DFT results

## monoclinic HfO2 (space group P21/c), C on O's site next to S on O's site, in its lowest form at each charge
DFT-HSE06 results
remark: not checked against measurements
defect relaxation volume for q = 0: 6.9 Å^3
rate of change of formation energy with (001) in-plane biaxial tensile strain at charge 0: -228 meV/%
∂E_form/∂ε for [100] uniaxial loading with free lateral relaxation, tensile strain positive, charge 0: -18 meV/%